| compound | space group | functional | result |
|---|---|---|---|
| AgTaF6 | P42/mcm | r²SCAN | density 5.69 g/cc; ΔE vs. competing phases -41 meV/atom; cohesion energy 4.98 eV per atom |
| CuLu2NaSe4 | R3m | r²SCAN+rVV10 | density 6.77 g/cc; ΔE vs. competing phases 17 meV/atom; cohesion energy 4.78 eV per atom |
| Hf2SiAs3 | P-4m2 | r²SCAN | density 9.33 g/cc; ΔE vs. competing phases 11 meV/atom; cohesion energy 5.13 eV per atom; density of states at the Fermi energy 0.27 per eV per atom |
| Cd2PbO4 | Pbam | r²SCAN | density 8.78 g/cc; ΔE vs. competing phases -14 meV/atom; cohesion energy 3.51 eV per atom |